Calculated properties

formula  system  functional  remark  lower bound on the orders of magnitude by which uptake is faster on Pt(111) than on SiO₂ at 250 °C  lower bound on the orders of magnitude by which uptake is faster on Pt(111) than on SiO₂ at 350 °C  upper limit of log10 of the uptake rate on Pt(111) over that on SiO₂ at 250 °C  upper limit of log10 of the uptake rate on Pt(111) over that on SiO₂ at 350 °C
clean Pt(111) surface versus an a-SiO₂ surface with 4.1 OH groups per nm²  initial uptake of tricarbonyl(trimethylenemethane)ruthenium after the inhibitor acetylacetone (enol) (100 Pa; a layer with a one-molecule gap in each cell wherever it stays), precursor pressure of 10 Pa  transition-state theory on r2SCAN+rVV10 (no better than guessing on published processes)  this method missed its lab check on sticking probabilities; first steps on ideal surfaces, not a film's selectivity; one patch of a glass that a learned potential made; the limits are for a further step that takes 1 s or no time; the reference surface relaxed to a lower form; the slab has a lower form; this approach missed its lab check on selectivity; uptake on Pt(111) may be too high  7.3  7.0  8.8  10.3